First-principles data

Task: estimate the PBE+D3(BJ) result for a sheet of TiSSe (space group P63mc) (2 layers) (remark: doubtful).
Answer: WF 5.5 eV

Q: What does DFT (PBEsol) give for the (010) surface of HfZr5N6 (space group C2/m) (4.8 Å film)?
A: The surface energy σ is 3.0 J/m^2.

Q: What does DFT (PBEsol) give for NaYbS2(11-20) surface (space group R-3m) (film thickness 5.8 Å)?
A: The surface energy σ is 1.0 J/m^2.

Task: estimate the DFT (LDA) result for Ag3Ge(11-20) surface (space group P-6m2) (film thickness 7.2 Å).
Answer: computed VBM–CBM gap 0.0 eV

Q: What does revPBE+D3(BJ) give for a two-dimensional crystal of InGaSe2 (remark: doubtful)?
A: The electron affinity is 4.0 eV.

Task: estimate the hybrid DFT (HSE06) result for neutral Vac(As) (site 4 of 5) in In4Al2As5Sb (space group Cm) (36-atom simulation cell) (remark: doubtful).
Answer: net magnetic moment of the simulation cell (spin only) 1 μB

Q: What does r2SCAN+rVV10 give for Au(Zn) in Mg2ZnO3 (space group P2/m) (1 out of 8)?
A: The net magnetic moment of the simulation cell (spin only) is 1 μB and the maximum local spin moment is 0.447 μB.

Q: What does DFT (PBE) give for neutral H(i) in beta-Si3N4 (space group P63/m) (28-atom simulation cell) (remark: doubtful)?
A: The net magnetic moment of the simulation cell (spin only) is 0.213 μB and the maximum local spin moment is 0.005 μB.